Calculated properties

At the r²SCAN level, a Zn atom (bonded to 4 O; 3.85 Å from the defect) at an O vacancy holding one H (charge -1; as H on metal; the missing O was bonded to 1 In, 1 Ga and 1 Zn; nearest metals Ga at 1.8 Å, Zn at 2.1 Å, In at 2.6 Å, Zn at 3.0 Å and Ga at 3.2 Å) in a-In–Ga–Zn–O with cation ratio In:Ga:Zn = 1:2:1 (remark: such values missed their lab check; a learned potential made the glass; it may ionize in a larger cell; metals trap two of the electrons, and in HSE06 such forms are almost never as stable as charge +1) shows a quadrupole coupling C_Q of ⁶⁷Zn of 25.1 MHz and a field-gradient asymmetry η of 0.23.
According to optB88-vdW//rev-vdW-DF2, the reaction CH3OH* → CH3* + OH* on Mo(110) precovered with 2.3 (EtCp) per nm² (1.75 nm² cell) (remark: the same calculation in rev-vdW-DF2 missed its lab check on clean surfaces' barriers; it binds differently on the clean surface; the clean surface's cell may differ in width) has an energy of the transition state less that on the clean surface, both relative to the gas of 0.32 eV.
According to r²SCAN+rVV10//rev-vdW-DF2, the reaction Co(iPr-amd)2* → Co(iPr-amd)* + iPr-amd* on Co/Si-terminated CoSi(100) (iPr-amd: N,N'-diisopropylacetamidinate) (remark: the same calculation in rev-vdW-DF2 missed its lab check; the energy of spin polarization is rev-vdW-DF2's; close to its periodic image, so may depend on the cell's size; may be bound too weakly, as this method favours another spin; no saddle was found on the path; the slab's lower magnetic state isn't used) has an energy of the proposed path's top above the adsorbed reactant of 0.00 eV and an energy of the proposed path's top relative to the gas-phase reactant of -3.99 eV.
According to r²SCAN+rVV10, the band of the antisymmetric deformation of CH3 bonded to N (4 modes per cell) at the reacting site after the step SiMe3(NMe2) → SiMe3* + NMe2* on bare β-Ga2O3(010) (1.4 nm² cell) (remark: not checked against measurements; the product may have lower forms) has an infrared intensity (per cell, field normal to the surface) of 7.5 km/mol.
At the GGA-PBEsol level, the band of the bend of SiH bonded to three Si (4 modes per cell) beside the reacting site before the step PH3(g) → PH2* + H* (at two bonded surface atoms (bare Ge and bare Ge)) on otherwise H-covered Si(110) (1.3 nm² cell) (remark: not checked against measurements; rough, from few k-points) shows an infrared intensity (per cell, summed over both in-plane directions) of 1200 km/mol.
At the rev-vdW-DF2 level, the reaction AlCl* → Al* + Cl* on Al/Rh-terminated RhAl(110) precovered with 8.9 O per nm² (1.01 nm² cell) (remark: this method missed its lab check on clean surfaces' barriers; the surface itself rearranges; the layer rearranges into a higher form than its reference, and a lower one may exist; the saddle has no imaginary mode on a rigid slab; may include a further rebuilding of the surface) shows an activation barrier from the adsorbed reactant of 1.45 eV.
At the ωB97M-V//r²SCAN+rVV10 level, O3/m-WO3(001) (clean surface) (associative (non-dissociative) adsorption at 0.92 nm⁻²) shows an adsorption energy (negative if bound) of -0.56 eV.
According to HSE06 on r²SCAN geometries, an O atom (bonded to 2 Ga and 2 Zn at 1.87 to 2.50 Å) in amorphous In-Ga-Zn oxide (In:Ga:Zn = 1:4:1) (defect-free, quenched sample 7) (remark: such values missed their lab check; a learned potential made the glass) has a quadrupole coupling C_Q of ¹⁷O of 4.62 MHz.
According to PBE0-D3(BJ)//ωB97X-D3(BJ), the gas-phase dissociative electron attachment e⁻ + MoCl2(NCMe)2 → MoCl(NCMe)2 + Cl⁻ (NCMe: acetonitrile) (remark: not checked against measurements) has a thermochemical threshold energy at 0 K of -0.62 eV.
At the RPBE//r²SCAN+rVV10 level, the etch reaction SnF4(s) + 2 PEt3(g) → SnF4(PEt3)2(g) of bulk solid SnF4 (I4/mmm) (remark: only r2SCAN+rVV10 has a lab check's verdict) shows an overall reaction energy per atom removed of -1.40 eV.
According to PBEsol on HSE06 geometries, the fluorine–tantalum complex (F_O–Ta_Hf) in ZrHfO4 (Pc) (polar orthorhombic phase, Hf and Zr in alternate (001) planes, charge -1, spin 1/2, on the O site with 2 Hf and 2 Zr at a mean 2.19 Å, about C1 symmetry, nucleus: Zr with 6 O at 1.99 to 2.29 Å and 1 F at 2.33 Å, 3.88 Å from the atom with the most spin) (remark: hardly checked against measurements for such a metal; this charge is never the stable one; the isotropic part is numerically unsure by about 3 MHz; the isotropic part lacks core polarization) has an isotropic ⁹¹Zr hyperfine coupling a of -8.06 MHz.
At the r²SCAN level, a Zn atom (bonded to 4 O; 2.52 Å from the defect) at interstitial H (charge -1; as a hydroxyl; nearest metals Ga at 2.4 Å, Zn at 2.5 Å, Zn at 2.5 Å, Zn at 2.7 Å and Zn at 2.7 Å) in amorphous GaZnO_x (Ga/Zn = 1/2) (remark: such values missed their lab check; a learned potential made the glass; metals trap two of the electrons, and in HSE06 such forms are almost never as stable as charge +1; includes a lasting rearrangement of the glass; the sign means little, as η is near 1) shows a quadrupole coupling C_Q of ⁶⁷Zn of -23.7 MHz and a field-gradient asymmetry η of 0.97.